DFT results

Crystal & System & Functional & Remark & Result \\
\hline
(0001) surface of α-quartz (SiO2) with 9.7 geminal silanol groups per nm² & B atom (bonded to 3 Cl, and to O of the surface) of intact adsorbed BCl3, coverage = 0.70/nm2 & PBEsol ΔSCF on r2SCAN+rVV10 geometries & not checked against measurements & ΔBE(B 1s) vs. gas-phase BCl3 (reference B bonded to 3 Cl) -1.18 eV \\
pristine Pt(111) & tetrakis(dimethylamido)hafnium adsorbed on a full inhibitor layer of (dimethylamino)trimethylsilane (bound by SiMe3(NMe2) → SiC5H14N* + ½ H2; 1.8 per nm²), 1.67 nm² surface unit cell, gas-phase pressure of 10 Pa & transition-state theory on rev-vdW-DF2//r2SCAN+rVV10 & not checked against measurements; with estimated vibrations & log10(equilibrium coverage) of the molecularly adsorbed species at 250 °C, as a fraction of sites and with reactions neglected -10.1 \\